Simulation summary

formula  system  method  remark  result
F solute at the Σ5(210)[001] STGB in fcc Ir  solute on the Ir site 0.8 Å away from the interface plane, boundary area of 0.83 nm² per solute atom  DFT-r2SCAN  this method missed its lab check  E_seg vs. substitutional solute in bulk Ir (E_seg < 0: segregation favored) -1.41 eV
Co at the Ir(111)/TiN(111) coincidence interface with Ti-terminated TiN  areal solute density 1/1.02 nm⁻², commensurate 16:13 surface cells, θ = 13.9°, ε(TiN) = 0.8%, 0.8%  DFT-PBEsol  not checked against measurements; an idealized interface, with no sites tried inside the TiN  minimum segregation energy over all sites, relative to a substitutional site in bulk Ir (negative if bound) -0.15 eV